Computed values

| Compound | Space group | Theory | Calculated electronic band gap [eV] |
|---|---|---|---|
| hexagonal NiSrS3 | P63/mmc, no. 194 | r²SCAN | 0.00 |
| tetragonal Cd2AuPd5 | I4/mmm, no. 139 | WC | 0.00 |